ScZr2HgB5 (space group P-3m1); r2SCAN meta-GGA; volume per atom: 12.1 A^3/atom
PtTe8 (space group R-3), (0001) surface; r²SCAN+rVV10; workfunction: 4.88 eV
orthorhombic Mn2AlO6 (space group Cmmm), (010) facet; r2SCAN meta-GGA; E_surf: 0.56 J m⁻²
tetragonal TaNi5Be2 (space group P4/mmm), (001) facet, treated as non-magnetic; r2SCAN meta-GGA; E_surf: 2.47 J m⁻²
tetragonal Cs3Li2SiSe2 (space group P-42m); DD-RSH-CAM; calculated band gap energy Eg from DD-RSH-CAM: 2.72 eV
orthorhombic BiInO3 (space group Pnma); r²SCAN+rVV10; shear elastic modulus: 62 GPa; elastic modulus: 164 GPa
rhombohedral Li2HfI6 (space group R-3), (0001) facet; r²SCAN+D3; ionization potential (semilocal DFT): 6.50 eV; semilocal electron affinity χ = E_vac − EC: 4.04 eV
rhombohedral CoCrO4 (space group R-3); r²SCAN+U+rVV10; exfoliation energy: 11.8 meV/Å²
orthorhombic Nb3Ir2B4 (space group Immm), (170) facet; r2SCAN meta-GGA; workfunction: 4.61 eV
MnFe2B (space group Pnma), (101) surface; r2SCAN meta-GGA; E_surf: 2.51 J m⁻²
Pt9Al (space group P-62m); DFT (PBEsol); formation energy: -0.26 eV atom⁻¹
SrNb2O4 (space group Pmm2); HSE06 hybrid DFT; calculated Eg: 1.84 eV
Sr6Zr2SnO10S2 (space group P-1); r2SCAN meta-GGA; shear elastic modulus: 59 GPa; elastic modulus: 149 GPa
CrSn3Ge12Te16 (space group R3m); r2SCAN meta-GGA (remark: the magnetic order is undecided); net spin moment: 0.12 Bohr magnetons per atom
monoclinic K16ZnO2(CN2)7 (space group C2/m); HSE06 hybrid DFT; calculated Eg: 4.20 eV
tetragonal Rb2MgSiTe2Se2 (space group P-42_1m); r²SCAN+rVV10; formation energy: -1.04 eV atom⁻¹